First-principles data

| Formula | System | Method | dTS(C-H), breaking bond [angstrom] | Magnitude of the imaginary frequency at the transition state in the rigid-slab approximation [cm⁻¹] | Bader charge on the adsorbate in the transition state (net) [e] | ΔZPE‡ (forward) [eV] |
|---|---|---|---|---|---|---|
| reaction Rh(C2H4)2(acac)* → Rh(CH3C(O)CHC(CH2)O)(C2H4)2* + H* on Rh(111) precovered with 10.2 H per nm² | 1.57 nm² cell, acac: acetylacetonate | rev-vdW-DF2 | 1.41 | 747 | -0.24 | -0.16 |